With GGA-PBE, we obtain for CuPt-ordered InGaSb$_{2}$ (at 3 GPa) a (V − V$_{0}$)/V$_{0}$ of -6.102 %.
Calculations on TiSi$_{2}$C$_{3}$ [P3m1] (at 20 GPa) with GGA-PBEsol yield a (V − V$_{0}$)/V$_{0}$ of -9.129 %.
Calculations on CaCd$_{2}$P$_{2}$ [P-3m1] (at 1.5 GPa) with GGA-PBEsol yield a (V − V$_{0}$)/V$_{0}$ of -2.235 %.
With GGA-PBE, we obtain for InPS$_{4}$ [I-4] (at 4 GPa) a (V − V$_{0}$)/V$_{0}$ of -14.32 %.